Computed values

We ran LDA on a neutral Pt vacancy (site 1 of 5) in Sc3HfPt12 [P4/mmm] (32-atom cell) and found that its density of states within about 0.4 eV of the Fermi level is 0.557 states/eV per atom.